First-principles data

We ran PET-OMat-S (machine-learned potential) on Fe5Co3Pd2 [P4/mmm] and found that its polycrystalline shear modulus in the Voigt-Reuss-Hill approximation is 70.55 GPa, its polycrystalline Young's modulus (Hill) is 185.7 GPa, its C11 is 233.8 GPa, its C12 is 114.3 GPa, its C13 is 147.5 GPa and its C33 is 229.6 GPa. When the (010) facet of Sc2InN3 [Pmmn, #59] (6.8 Å thick) is calculated with r²SCAN+SOC (remark: doubtful: it includes the strain energy of another functional's geometry), the surface energy per unit area is 1.2 J m-2.